We ran PBEsol on As substituting for Sn (As(Sn)) in orthorhombic ordered Li2MgSi0.5Sn0.5 (Cmm2) (sublattice concentration 1/4) and found that its length of lattice vector a is 9.099 Å, its cell length b is 9.096 Å, its unit cell dimension c is 6.586 Å, its average distance from the dopant site to its 14 nearest neighbors is 3.045 Å and its change in cell volume per atom is -1.535 %.
We ran MACE-MPA-0 (machine-learned potential) on Fe substituting for Co in YCoGa5 (P4/mmm) (1 in 4) and found that its substitution energy E_sub is 0.5 eV.